Calculated properties

crystal & space group & functional & remark & compression modulus [GPa] \\
\hline
N$_6$NbTi$_2$Zr$_3$ & P3m1, no. 156 & PET-MAD-S 1.6 (machine-learned potential) & - & 231 \\
YGe2TaO8 & I-4m2 & PBEsol & - & 199 \\
AlAs$_3$Ga$_2$ & P31m, no. 157 & PBEsol & - & 70 \\
La5P4Sb & C2/m & PBEsol & - & 72 \\
RhTa$_8$ & I4/mmm, no. 139 & PET-OMat-S (machine-learned potential) & - & 199 \\
Ge$_4$S$_5$Sb$_4$Te$_5$ & Cm, no. 8 & rVV10 & - & 32 \\
CdSn5Te5S & Cm & SevenNet-l3i5 (machine-learned potential) & - & 28 \\
Ba2La2SbAs & Cmcm & PBEsol & doubtful: it relaxed to a cell whose proportions differ from the given one's by over 8% & 36 \\
Ga$_2$PtY$_2$ & C2/m, no. 12 & PBEsol & - & 95 \\
Ni$_7$Si$_3$ & C2/m, no. 12 & PET-OMat-S (machine-learned potential) & - & 199 \\
orthorhombic indium(II) sulfide & - & PET-MAD-S 1.6 (machine-learned potential) & - & 31 \\
La3Rh2NiSn3 & P-62m & PBEsol & - & 101 \\
Cl$_4$HgK$_2$ & C2/m, no. 12 & PBEsol & - & 19 \\
CdHg$_6$S$_2$Te$_8$Zn$_3$ & Cm, no. 8 & Stillinger-Weber (force field) & - & 48 \\
C$_2$SSc$_4$Se & P$\bar{6}$m2, no. 187 & MACE-MPA-0 (machine-learned potential) & - & 127 \\
Mo$_6$Ta$_5$Zr & Immm, no. 71 & EAM (force field) & - & 211 \\
FeSc$_6$Zn$_5$ & Immm, no. 71 & MACE-MPA-0 (machine-learned potential) & - & 67 \\
Al2PN & Cm & PBEsol & - & 130 \\
Cd$_{4}$Te$_{2}$SSe & #8 & Stillinger-Weber (force field) & - & 48 \\
HgLa$_2$Pd$_4$Zn$_3$ & C222, no. 21 & r2SCAN & - & 93 \\
HfNi$_8$ & I4/mmm, no. 139 & PET-OMat-S (machine-learned potential) & - & 189 \\
CrFePd$_5$Pt & Amm2, no. 38 & MACE-MPA-0 (machine-learned potential) & - & 175 \\
Cd$_3$HgSSe$_3$ & Amm2, no. 38 & r2SCAN & - & 53 \\
Ga$_3$Ge$_2$La$_3$Pd & P$\bar{6}$2m, no. 189 & MACE-MPA-0 (machine-learned potential) & - & 62 \\
MgRhZr & Pnma, no. 62 & PBEsol & - & 116 \\
AgSb$_2$Te$_4$ & R$\bar{3}$m, no. 166 & rVV10 & - & 43 \\
CrN$_5$Ti$_4$ & I4/mmm, no. 139 & PBEsol & not the ground state & 296 \\
Hf$_3$O$_2$Zn$_2$Zr$_3$ & Cm, no. 8 & r2SCAN & - & 152 \\
Hf7NbIn4 & Cm & MACE-MPA-0 (machine-learned potential) & - & 112 \\
MgSc5Cu6 & Immm & PET-OMat-S (machine-learned potential) & - & 82 \\
NbWMo2 & Immm & PBEsol & - & 265 \\
Pd$_8$Te & I4/mmm, no. 139 & PBEsol & - & 187 \\